Computed values

A B vacancy (V(B)) in Mg3BN3 (P4/mmm) was studied in r2SCAN with HSE06 band edges (remark: further charges may be stable), where its E(+1/-1) - E_VBM equals 0.14 eV and its E_CBM - E(+1/-1) equals 1.12 eV.
A Te vacancy (V(Te)) in Hf2TeS6 (C2/m) was studied in hybrid DFT (HSE06), where its E(+2/0) - E_VBM equals 0.84 eV, its E_CBM - E(+2/0) equals 0.91 eV, its E(0/-2) - E_VBM equals 0.97 eV, its E_CBM - E(0/-2) equals 0.79 eV, its E(-2/-4) - E_VBM equals 1.36 eV and its E_CBM - E(-2/-4) equals 0.40 eV.
The (10-14) face of RbTbSe2 (R-3m) (Se-terminated, with RbTb beneath) was studied in r2SCAN+rVV10, where its specific surface energy equals 0.47 J/m².
Within hybrid DFT (HSE06), the (20-1) surface of Ca2CrVO7 (Cm) (ending in 2 O over O, from the bulk band edges) is found to have an electron affinity of 4.60 eV.
Within r2SCAN+U, a neutral O vacancy (V(O)) in CoCO3 (R-3c) (O-rich) is found to have a change in net magnetisation of 0.0 μB.
A F-for-O substitution (F(O)) in Sr2YSbO6 (P21/c) (site 4e at 0.19 0.02 0.27) was studied in r2SCAN with HSE06 band edges, where its ZPL position for hole capture by a center of charge -1 equals 4.02 eV, its d_FC (hole capture, initial charge state -1) equals 1.39 eV, its ⟨ħω⟩ (h⁺ capture, initial q = -1) equals 60 meV, its lower-bound Huang-Rhys factor for capture of a hole by the defect with charge -1 equals 23.1, its classical barrier height E_b for nonradiative h⁺ capture at q = -1 equals 1.23 eV and its photoluminescence peak energy for radiative recombination of a valence-band hole with the defect in charge state -1 equals 2.62 eV.
The (10-11) face of MgIr3Si7 (R-3c) (IrSi-terminated, with Mg beneath and, on the other side, Si-terminated, with Si, IrSi and Si beneath) was studied in DFT (r2SCAN), where its average surface energy equals 1.65 J/m² and its average isotropic surface stress (positive = tensile) equals 1.3 N/m.
Within r2SCAN with HSE06 band edges, a Nb vacancy (V(Nb)) in HfNb3O6 (R-3) (remark: further charges may be stable) is found to have a zero-phonon line for electron capture in charge state 0 of 1.09 eV, a lattice relaxation energy for electron capture by the 0 charge state of 0.48 eV, a mean phonon energy ħω for electron capture at q = 0 of 62 meV, a lower bound to the Huang-Rhys S factor for electron capture at a centre in charge state 0 of 7.8, a configuration-coordinate crossing-point barrier for electron capture by the 0 charge state of 0.19 eV and a luminescence peak if a centre of charge 0 captures an electron radiatively of 0.61 eV.